GGA-PBEsol run on Sn₃HfO₈ (space group P2), at 12 GPa (remark: doubtful) finished: hole mass (harmonic mean over directions) = 2.191 m_e
PET-OMAD-S (machine-learned potential) run on In₃Sc₄Se (space group Cmmm) finished: volume = 23.2 Å³/atom
r2SCAN meta-GGA run on Sc2CoAlGe (space group C2/m) finished: density of states within about 0.2 eV of the Fermi level = 0.615 states/eV per atom
PET-MAD-S 1.6 (machine-learned potential) run on Sr2PdGa3 (space group P63/mmc) finished: shear modulus (Hill average) = 33.21 GPa, Young's modulus (Hill average) = 82.13 GPa, energy relative to the P-6m2 structure = 71.20 meV/atom, Poisson's ratio (Hill average) = 0.236, longitudinal speed of sound in a polycrystal = 3.935 km/s, transverse speed of sound in a polycrystal = 2.311 km/s
GFN1-xTB (tight binding) run on ZrSe₃ (space group P2₁/m), +0.75% shear strain between [010] and [100] (remark: doubtful: it relaxed to a cell whose proportions differ from the given one's by over 8%) finished: energy relative to the unstrained cell = 0.105 meV/atom, shear stress = 0.187 GPa
r2SCAN meta-GGA run on RuPd3Ge4 (space group Pm), +2% biaxial strain in the (001) plane finished: lattice constant a = 5.919 Å, lattice constant b = 3.414 Å, lattice constant c = 6.342 Å, density = 9.212 g/cm³, mean distance to the nearest neighbour = 2.490 Å, shortest distance from Ru to its first shell of neighbours = 2.446 Å
GGA-PBEsol run on Ni₅PtFe₄Mn₂ (space group Pmm2) finished: volume = 11.3 Å³/atom
r2SCAN meta-GGA run on BiTi (space group P6₃/mmc), started as P63/mmc finished: density = 9.043 g/cm³, mean distance to the nearest neighbour = 2.855 Å, lattice constant a = 4.103 Å, lattice constant c = 12.94 Å, shortest distance from Bi to another atom = 2.842 Å